First-principles data

- aqueous cleavage of the Ge-Si bond of Ge(OH)2-Si on an edge of a ten-atom cage cut from silicon and capped with H, as on a (100) face, with Si elsewhere (a cluster model of SiGe) by HF, associative pathway, 3 additional explicit waters, etchant concentration 1 mol/L: PBE0-D3(BJ)/SMD//B3LYP-D4 (remark: this method missed its lab check; the change with temperature is unreliable; ωB97M-V's barriers for Ge and SiGe are far above those from measured etch rates) log10 of the Eyring rate constant per bond (s⁻¹) at 80 °C and 1 M etchant -7.8
- the aqueous cleavage of the Si-O bond of SiF3-OSi(OH)3 (a cluster model of SiO2) by water, 1 further explicit water, in pure water, associative path: PBE0-D3(BJ)/SMD//B3LYP-D4 (remark: this method missed its lab check; the change with temperature is unreliable; the vibrations don't confirm a saddle) log10 of the Eyring rate constant per bond (s⁻¹) in pure water at 80 °C 4.1, log10 of the Eyring rate constant per bond (s⁻¹) in pure water at 160 °C 4.2